Simulation summary

* a-InGaZnO (In:Ga:Zn = 2:1:3), 90 O atoms, no defects, quench #7: LAK on r2SCAN geometries (remark: such values missed their lab check; a learned potential made the glass) avg. ¹⁷O QCC magnitude (C_Q, all sites) 3.01 MHz, ¹⁷O QCC C_Q (mean magnitude over the 34 oxygen atoms coordinated to 3 metal centers) 4.20 MHz, ¹⁷O QCC C_Q (mean magnitude over the 54 oxygen atoms coordinated to 4 metal centers) 2.34 MHz